## tetragonal AgBi₂CuO₂S₂ [P4̄m2, tetragonal]
DFT-r2SCAN results
remark: signs depend on the cell's orientation
d31 (SHG): 9.33 pm/V